scalar-relativistic PBE0 gives an isolated pair of neutral He and Br atoms (lowest electronic state found, relative to the separate atoms) (remark: not checked against measurements) an interaction energy (0.7 Å apart) of 62.25 eV, an interaction energy (0.8 Å apart) of 38.58 eV, an interaction energy (0.9 Å apart) of 25.11 eV, an interaction energy (1 Å apart) of 17.12 eV, an interaction energy (1.1 Å apart) of 11.86 eV and an interaction energy (1.2 Å apart) of 8.308 eV.

scalar-relativistic r2SCAN predicts that an isolated pair of neutral Ar and Sr atoms (lowest electronic state found, relative to the separate atoms) (remark: not checked against measurements) has an interaction energy (0.25 Å apart) of 7539.6 eV, an interaction energy (0.3 Å apart) of 4934.1 eV, an interaction energy (0.35 Å apart) of 3427.2 eV, an interaction energy (0.4 Å apart) of 2470.3 eV, an interaction energy (0.45 Å apart) of 1763.5 eV and an interaction energy (0.5 Å apart) of 1284.3 eV.

scalar-relativistic CCSD(T) predicts that a single gas-phase pair of neutral Sn and La atoms (lowest electronic state found, relative to the separate atoms) (remark: not checked against measurements) has an interaction energy (1 Å apart) of 312.7 eV, an interaction energy (1.1 Å apart) of 206.6 eV, an interaction energy (1.2 Å apart) of 140.4 eV, an interaction energy (1.3 Å apart) of 97.32 eV, an interaction energy (1.4 Å apart) of 67.99 eV and an interaction energy (1.5 Å apart) of 47.36 eV.

scalar-relativistic CCSD(T) predicts that a single gas-phase pair of neutral Sn and Pb atoms (lowest electronic state found, relative to the separate atoms) (remark: not checked against measurements) has an interaction energy (0.9 Å apart) of 564.9 eV, an interaction energy (1 Å apart) of 359.4 eV and an interaction energy (1.1 Å apart) of 228.8 eV.

scalar-relativistic PBE0 gives an isolated pair of neutral Y and In atoms (lowest electronic state found, relative to the separate atoms) (remark: not checked against measurements) an interaction energy (0.3 Å apart) of 11217.3 eV, an interaction energy (0.35 Å apart) of 7698.7 eV, an interaction energy (0.4 Å apart) of 5348.9 eV, an interaction energy (0.45 Å apart) of 3786.6 eV, an interaction energy (0.5 Å apart) of 2773.2 eV and an interaction energy (0.6 Å apart) of 1597.4 eV.

scalar-relativistic Hartree-Fock predicts that an isolated pair of neutral Cu and Lu atoms (lowest electronic state found, relative to the separate atoms) (remark: not checked against measurements) has an interaction energy (0.35 Å apart) of 7353.6 eV, an interaction energy (0.4 Å apart) of 4934.3 eV, an interaction energy (0.45 Å apart) of 3425.5 eV, an interaction energy (0.5 Å apart) of 2447.1 eV, an interaction energy (0.6 Å apart) of 1311.3 eV and an interaction energy (0.7 Å apart) of 711.1 eV.

scalar-relativistic PBE0 gives a single gas-phase pair of neutral H and B atoms (lowest electronic state found, relative to the separate atoms) (remark: not checked against measurements) an interaction energy (0.25 Å apart) of 112.5 eV, an interaction energy (0.3 Å apart) of 80.55 eV, an interaction energy (0.35 Å apart) of 58.64 eV, an interaction energy (0.4 Å apart) of 42.93 eV, an interaction energy (0.45 Å apart) of 31.35 eV and an interaction energy (0.5 Å apart) of 22.70 eV.

scalar-relativistic LDA predicts that an isolated pair of neutral In and Au atoms (lowest electronic state found, relative to the separate atoms) (remark: not checked against measurements) has an interaction energy (1.5 Å apart) of 33.78 eV, an interaction energy (1.6 Å apart) of 20.24 eV, an interaction energy (1.8 Å apart) of 5.600 eV, an interaction energy (2 Å apart) of -0.557 eV, an interaction energy (2.2 Å apart) of -2.991 eV and an interaction energy (2.4 Å apart) of -3.788 eV.

scalar-relativistic MP2 predicts that a single gas-phase pair of neutral Ne and Ba atoms (lowest electronic state found, relative to the separate atoms) (remark: not checked against measurements) has an interaction energy (1.2 Å apart) of 42.05 eV, an interaction energy (1.3 Å apart) of 29.40 eV, an interaction energy (1.4 Å apart) of 20.80 eV, an interaction energy (1.5 Å apart) of 14.72 eV, an interaction energy (1.6 Å apart) of 10.37 eV and an interaction energy (1.8 Å apart) of 5.035 eV.

scalar-relativistic CCSD(T) predicts that a single gas-phase pair of neutral Mn and Pb atoms (lowest electronic state found, relative to the separate atoms) (remark: not checked against measurements; lacks spin-orbit coupling, which matters here) has an interaction energy (1 Å apart) of 194.2 eV, an interaction energy (1.1 Å apart) of 128.9 eV, an interaction energy (1.2 Å apart) of 86.72 eV, an interaction energy (1.3 Å apart) of 58.12 eV, an interaction energy (1.4 Å apart) of 38.75 eV and an interaction energy (1.5 Å apart) of 25.74 eV.

scalar-relativistic LDA gives a single gas-phase pair of neutral Nb and Ag atoms (lowest electronic state found, relative to the separate atoms) (remark: not checked against measurements) an interaction energy (1.3 Å apart) of 50.55 eV, an interaction energy (1.4 Å apart) of 32.08 eV, an interaction energy (1.5 Å apart) of 20.09 eV, an interaction energy (1.6 Å apart) of 12.29 eV, an interaction energy (1.8 Å apart) of 3.807 eV and an interaction energy (2 Å apart) of 0.090 eV.

scalar-relativistic Hartree-Fock predicts that a single gas-phase pair of neutral B and Ni atoms (lowest electronic state found, relative to the separate atoms) (remark: not checked against measurements) has an interaction energy (0.35 Å apart) of 789.6 eV, an interaction energy (0.4 Å apart) of 565.2 eV, an interaction energy (0.45 Å apart) of 413.7 eV, an interaction energy (0.5 Å apart) of 304.6 eV, an interaction energy (0.6 Å apart) of 166.4 eV and an interaction energy (0.7 Å apart) of 90.61 eV.

scalar-relativistic PBE0 predicts that a single gas-phase pair of neutral N and K atoms (lowest electronic state found, relative to the separate atoms) (remark: not checked against measurements) has an interaction energy (0.1 Å apart) of 9890.5 eV, an interaction energy (0.125 Å apart) of 6953.2 eV, an interaction energy (0.15 Å apart) of 5142.1 eV, an interaction energy (0.2 Å apart) of 3062.3 eV, an interaction energy (0.25 Å apart) of 1939.7 eV and an interaction energy (0.3 Å apart) of 1287.3 eV.

scalar-relativistic LDA gives a single gas-phase pair of neutral Br and W atoms (lowest electronic state found, relative to the separate atoms) (remark: not checked against measurements; lacks spin-orbit coupling, which matters here) an interaction energy (1.1 Å apart) of 128.8 eV, an interaction energy (1.2 Å apart) of 82.66 eV, an interaction energy (1.3 Å apart) of 51.94 eV, an interaction energy (1.4 Å apart) of 32.12 eV, an interaction energy (1.5 Å apart) of 19.21 eV and an interaction energy (1.6 Å apart) of 10.54 eV.

scalar-relativistic ωB97M-V gives a single gas-phase pair of neutral Co and La atoms (lowest electronic state found, relative to the separate atoms) (remark: not checked against measurements) an interaction energy (1.3 Å apart) of 26.17 eV, an interaction energy (1.4 Å apart) of 14.08 eV, an interaction energy (1.5 Å apart) of 6.699 eV, an interaction energy (1.6 Å apart) of 2.334 eV, an interaction energy (1.8 Å apart) of -1.312 eV and an interaction energy (2 Å apart) of -1.780 eV.

scalar-relativistic MP2 predicts that a single gas-phase pair of neutral Cu and Os atoms (lowest electronic state found, relative to the separate atoms) (remark: not checked against measurements; lacks spin-orbit coupling, which matters here) has an interaction energy (1.8 Å apart) of 2.134 eV, an interaction energy (2 Å apart) of -0.455 eV and an interaction energy (2.2 Å apart) of -1.319 eV.